According to optB88-vdW//rev-vdW-DF2, SiI$_2$CH$_3$* → SiICH$_3$* + I* on the Mo/Si-terminated (110) surface of tetragonal MoSi$_2$ (remark: not checked against measurements) has a reaction energy (each species adsorbed separately) of 0.16 eV.
At the r2SCAN level, an O atom (bonded to 2 In and 2 Zn; 2.88 Å from the defect) at interstitial H (charge -1; as H on metal; nearest metals In at 1.9 Å, Zn at 2.0 Å, In at 2.2 Å, In at 3.0 Å and In at 3.4 Å) in amorphous In-Zn-O with In:Zn = 1:1 (remark: not checked against measurements; a learned potential made the glass; usually not the lowest form at this charge; includes a lasting rearrangement of the glass; without the cell's charged background, about 0.2 eV higher per unit of positive charge; with the core hole its sign may differ) shows an initial-state O 1s binding-energy shift (relative to its element's mean in the defect-free film) of -0.05 eV and an initial-state O 1s binding-energy shift (relative to the same atom without the defect) of -0.06 eV.
At the r2SCAN ΔSCF on r2SCAN+rVV10 geometries level, a surface Hf atom (bonded to 4 O and 2 F, and to O of the adsorbate; 1.1 Å below the adsorbate-free surface's top heavy atom) beside intact adsorbed N2O on fluorine-terminated m-HfO$_2$(001) with a bridging F density of 7.6 nm⁻² (surface concentration Γ = 0.95 nm⁻²) (remark: its lab check passed, but had no case like this; one of several forms of this termination; the surface is metastable, as it has a lower form; less sure for a transition metal in a compound) shows a core-level Hf 4f7/2 binding-energy shift (relative to the substrate's own line) of 0.20 eV, an initial-state part of the Hf 4f7/2 shift (relative to the substrate's own line) of -0.10 eV and a final-state (screening) part of the Hf 4f7/2 shift (relative to the substrate's own line) of 0.30 eV.
According to optB88-vdW//rev-vdW-DF2, NO adsorbed on the Ir (100) facet (remark: the same calculation in rev-vdW-DF2 missed its lab check on binding energies) has a harmonic free energy of adsorption at 10 Pa (200 °C) of -1.31 eV, a harmonic free energy of adsorption at 10 Pa (300 °C) of -1.06 eV and a harmonic free energy of adsorption at 10 Pa (400 °C) of -0.82 eV.
At the r2SCAN level, an O atom (bonded to 2 In and 1 Ga; 3.04 Å from the defect) at an O vacancy (charge 0; the missing O was bonded to 3 Ga; nearest metals Ga at 1.4 Å, Ga at 1.8 Å, Ga at 2.2 Å, Ga at 3.4 Å and Ga at 3.4 Å) in amorphous In-Ga-O with In:Ga = 1:5 (remark: not checked against measurements; a learned potential made the glass; with the core hole its sign may differ) shows an initial-state O 1s binding-energy shift (relative to its element's mean in the defect-free film) of -0.20 eV and an initial-state O 1s binding-energy shift (relative to the same atom without the defect) of 0.23 eV.
At the level of a collision-limit estimate on PBE0-D3(BJ), the gas-phase reaction Hf(OMe)3(SH) → Hf(OMe)3 + SH (remark: not checked against measurements) shows a log10 of an upper bound on the high-pressure rate constant in s⁻¹ (200 °C) of -25.2, a log10 of an upper bound on the high-pressure rate constant in s⁻¹ (300 °C) of -17.6 and a log10 of an upper bound on the high-pressure rate constant in s⁻¹ (400 °C) of -12.3.
At the r2SCAN level, B$_\text{i}$ migration in Ta$_2$AlC (tantalum aluminum carbide) in P6$_3$/mmc (in its equilibrium configuration B kicks out a host C atom and occupies its site) (remark: not checked against measurements; the lowest interstitial has a host atom off its site, which may take a high barrier to reach; in the undisturbed crystal it would dissolve less, bind to vacancies more strongly and perhaps move faster; reaching this path from the most stable site may cost more) shows a migration barrier for diffusion within the (001) plane (without zero-point energy) of 1.39 eV and a migration barrier for diffusion within the (001) plane (with zero-point energy) of 1.33 eV.
At the HSE06 on r2SCAN geometries level, interstitial Na at the perfect screw dislocation in SiC (carborundum) in F-43m (Burgers vector 1/2⟨110⟩, line along ⟨110⟩, core structure: glide set, reconstructed with a double period, one defect per 12.3 Å of line) (remark: not checked against measurements) shows a most stable charge state (at the core, Fermi level at mid-gap) of 1 e, a most stable charge state (in the bulk, Fermi level at mid-gap) of 1 e, a transition level above the bulk valence band (+3/+1, at the core) of 0.96 eV, a transition level above the bulk valence band (+1/0, at the core) of 1.25 eV and a transition level above the bulk valence band (0/-1, at the core) of 1.86 eV.
At the r2SCAN+rVV10 level, a freestanding (010)-oriented Hf$_{0.5}$Zr$_{0.5}$O$_2$ thin film 6 cation layers thick, cut from the ferroelectric orthorhombic Pca2_1 phase (polar axis c, Hf and Zr in alternate planes, 2×1 cell, bare, doped with 2 N for O and 1 O vacancy per 53 Å² cell, dopants in the middle layers) (remark: not checked against measurements; the doped film is only metastable; includes a rearrangement of a face) shows a solution energy (taking up NH3 and giving off H2O) of 2.836 eV per N and a magnitude of the change on doping in the vacuum-level step of 0.01 eV.
According to HSE06 (relaxed in HSE06) + transition-state theory with r2SCAN prefactors, H interstitial in amorphous In-Sn-O (In:Sn = 5:1) (sample #5, 155 atoms) (remark: a learned potential made the glass; the activation energy is too high, to judge by measurements on In-Ga-Zn oxides) has a log10 of the defect's diffusivity in cm²/s (charge +1, at 100 °C) of -18.2, a log10 of the defect's diffusivity in cm²/s (charge +1, at 200 °C) of -14.9, a log10 of the defect's diffusivity in cm²/s (charge +1, at 300 °C) of -12.7 and a log10 of the defect's diffusivity in cm²/s (charge +1, at 400 °C) of -11.2.
According to PBEsol at r2SCAN's lattice, the vacancy–Al complex (V$_\text{O}$–Al$_\text{Si}$) in zircon-type hafnium(IV) silicate (q = 0, point group Cs) has a mean distance from Al to 3 O neighbours (for the defect's Al) of 1.728 Å.
At the transition-state theory on rev-vdW-DF2//r2SCAN+rVV10 level, the reaction AsH2C(CH3)3(g) → AsHC(CH3)3* + H* (dissociative adsorption; AsHC(CH3)3 goes to the In atom and H to the P atom) at two bonded surface atoms (bare In and bare P) on clean InP(111)A-2×2 (1.80 nm² cell) (remark: r2SCAN+rVV10 missed its lab check on barriers) shows a log10 of the rate constant of crossing the barrier in s⁻¹ (from the adsorbed state, 400 °C) of 6.6, a log10 of the rate constant of crossing the barrier in s⁻¹ (from the adsorbed state, 550 °C) of 7.7 and a log10 of the rate constant of crossing the barrier in s⁻¹ (from the adsorbed state, 700 °C) of 8.5.